Calculated properties

monoclinic HfO2 (P21/c), C on O's site next to a vacancy of O, in its lowest form at each charge by r2SCAN (remark: not checked against measurements) → Ω$_{rel}$ for q = -2 with E$_{F}$ at the valence-band maximum 7.7 Å³, defect relaxation volume in charge state -2 at E$_{F}$ = E$_{CBM}$ 5.9 Å³, slope of defect formation energy vs. (001) biaxial tensile strain, charge state -2, Fermi level at VBM -114 meV/%, strain derivative of the defect formation energy under uniaxial tension along [100], charge state -2, Fermi level at the VBM -136 meV/%
diamond cubic Si, cobalt at an interstitial site, most stable configuration of each charge state by HSE06 (remark: the spin is unsure) → V$_{rel}$ (q = 0) 5.9 Å³, strain derivative of the formation energy in charge state 0 under tensile biaxial strain in the (001) plane -45 meV/%, dE_f/dε (uniaxial stress ∥ [110], tensile ε > 0, q = 0) -21 meV/%
3C-SiC (#216), zinc at an interstitial site, in the lowest-energy configuration along its migration path by HSE06 (remark: not checked against measurements) → Ω$_{rel}$ for q = +2 with E$_{F}$ at the valence-band maximum 12.2 Å³, defect relaxation volume in charge state +2 at E$_{F}$ = E$_{CBM}$ 11.4 Å³
InGaZnO4 (P2/m), Os on Ga's site, with its cations ordered, in its lowest form at each charge by r2SCAN (remark: not checked against measurements) → Ω$_{rel}$ for q = +2 with E$_{F}$ at the valence-band maximum 10.7 Å³, defect relaxation volume in charge state +2 at E$_{F}$ = E$_{CBM}$ 17.0 Å³
corundum (Al$_{2}$O$_{3}$), sodium-on-aluminum substitution, most stable configuration of each charge state by HSEsol (remark: not checked against measurements) → Ω$_{rel}$ for q = -2 with E$_{F}$ at the valence-band maximum 9.4 Å³, defect relaxation volume in charge state -2 at E$_{F}$ = E$_{CBM}$ -6.5 Å³, slope of defect formation energy vs. (001) biaxial tensile strain, charge state -2, Fermi level at VBM -438 meV/%, strain derivative of the defect formation energy under uniaxial tension along [100], charge state -2, Fermi level at the VBM -154 meV/%
wurtzite GaN, gallium vacancy complexed with a zirconium-on-gallium substitution, in the lowest-energy configuration along its migration path by HSE06 (remark: a rival form or path lies close; not checked against measurements) → Ω$_{rel}$ for q = -2 with E$_{F}$ at the valence-band maximum 8.2 Å³, defect relaxation volume in charge state -2 at E$_{F}$ = E$_{CBM}$ -4.0 Å³